Compound; System; Method; Remark; Bond distance R(Ta–H) [Å]; Shortest Ta-Ta bond distance [Å]; Upper end of the Ta–Ta bond-length range [Å]
bare Ta(110) surface; "surface Ta atom (bonded to H and 10 Ta; 0.1 Å below the adsorbate-free surface's top heavy atom) beside reacted AlMe3 (split into C2H5Al (on Ta), H (on Ta) and CH3 (on Ta)), areal coverage of 0.81 per square nanometer"; r2SCAN+rVV10; other products may be lower; 1.87; 2.74; 3.28